{"compound": "YSc2Ir9", "space_group": "R-3m", "method": "r2SCAN", "bandwidth of hyperbolic dispersion [eV]": 0.00, "mean imaginary dielectric constant ε₂ due to interband transitions at wavelengths of 800 to 2500 nm": 65}
{"compound": "ordered Ba₀.₇₅Sr₀.₂₅MoO₄", "space_group": "P1", "method": "r2SCAN", "hole effective mass at 15° from the a axis [m_0]": 3.9, "m*h (12° off [111̄]) [m_0]": 5.2, "m*h (26° off [11̄1̄]) [m_0]": 13}